First-principles data

According to RPBE ΔSCF on r2SCAN+rVV10 geometries, a surface Ru atom (bonded to H, 6 Al and 4 Ru; level with the adsorbate-free surface's top heavy atom; one of 2 alike) beside reacted AsH3 (split into AsH (on Al and Ru) and 2 × H (on Ru)) on clean (110) surface of RuAl (surface coverage 1.00 nm⁻²) (remark: its lab check passed, but had no case like this; other products may be lower) has a XPS chemical shift of Ru 3d5/2 from the substrate component of -0.03 eV.